HfTi5C5 (C2/m), chromium dissolved at low concentration by r2SCAN => enthalpy of solution of Cr 1.11 eV, Cr dissolution enthalpy under solute-saturated conditions 1.11 eV, Cr solute misfit volume ΔV -1.8 Å3
ordered TiGe0.5Si1.5 (Pmmn), chromium dissolved at low concentration by r2SCAN => enthalpy of solution of Cr 0.52 eV, Cr dissolution enthalpy under solute-saturated conditions 1.22 eV, Cr solute misfit volume ΔV -2.6 Å3
GaZr4N3 (P6_3/mmc), chromium dissolved at low concentration by PBEsol => enthalpy of solution of Cr 1.73 eV, Cr dissolution enthalpy under solute-saturated conditions 1.73 eV, Cr solute misfit volume ΔV -6.9 Å3
TaNb2W2 (Cmcm), dilute Cr solute by r2SCAN => enthalpy of solution of Cr 0.33 eV, Cr dissolution enthalpy under solute-saturated conditions 0.33 eV, Cr solute misfit volume ΔV -1.4 Å3
cementite-type Co3C, chromium dissolved at low concentration by r2SCAN => enthalpy of solution of Cr -0.29 eV, Cr dissolution enthalpy under solute-saturated conditions -0.28 eV, Cr solute misfit volume ΔV 2.2 Å3
Hf4TaN4 (I4/m), chromium dissolved at low concentration by r2SCAN => enthalpy of solution of Cr 1.06 eV, Cr dissolution enthalpy under solute-saturated conditions 1.06 eV, Cr solute misfit volume ΔV -2.7 Å3
ZrSi2 (Cmcm), dilute Cr solute by PBEsol => enthalpy of solution of Cr 0.66 eV, Cr dissolution enthalpy under solute-saturated conditions 2.11 eV, Cr solute misfit volume ΔV -8.8 Å3
YZrRu2 (P4/mmm), chromium dissolved at low concentration by r2SCAN => enthalpy of solution of Cr 0.75 eV, Cr dissolution enthalpy under solute-saturated conditions 0.75 eV, Cr solute misfit volume ΔV 4.8 Å3